Calculations on an O atom (bonded to 1 In, 1 Ga and 1 Zn; 3.17 Å from the defect) at interstitial H (charge +1; as a hydroxyl; nearest metals Zn at 2.4 Å, Zn at 2.5 Å, In at 2.6 Å, In at 2.8 Å and Ga at 3.3 Å) in a-InGaZnO4 obtained at a quenching rate of 3 K ps⁻¹ with LAK on r2SCAN geometries (remark: such values missed their lab check; a learned potential made the glass) yield a ¹⁷O C_Q of -3.57 MHz.